- In₂Ga₃P₃Se₃ (space group Pmm2, #25): HSE calculated E_gap 1.4 eV
- anhydrous magnesium sulfate (MgSO₄) (space group I4̄, #82): MACE-MPA-0+D3(BJ) (machine-learned potential) formation energy per atom -2.1 eV/atom [lab value: MgSO4 (Cmcm): formation enthalpy = -1284.9 kJ/mol, or -2.2195 eV/atom (298 K)]
- Y2CoSn3 (space group Cm): PET-OMat-S (machine-learned potential) lowest zone-center optical phonon frequency (negative if imaginary) 68.85 cm-1
- Be₃Zn₂SeTe₄ (space group R3m, #160), -0.75% uniaxial strain along [11-20]: HSE calculated E_gap 2.2 eV
- AlRh2NiC (space group P4/mmm): MACE-MPA-0 (machine-learned potential) lowest zone-center optical phonon frequency (negative if imaginary) -86.78 cm-1
- Y₆Pb₃O₂ (space group I4/mmm, #139): DFT-LDA formation energy per atom -1.6 eV/atom
- ZrSnNi₄ (space group F4̄3m, #216), at 2.5 GPa: DFT-LDA electronic density of states near the Fermi level (within about 0.2 eV) 0.971 states/eV per atom
- PS2 (space group C2): HSE06+D3(BJ) average volume per atom 22 Å3/atom